Computed values

Ni₃PdPt₄Si₈ [Pm]
functional: AM05
remark: doubtful: it includes the strain energy of another functional's geometry
energy of mixing ΔE_mix (reference states: PtNiSi₂ and PtPdSi₂, both in space group Pm): -4.530 meV atom⁻¹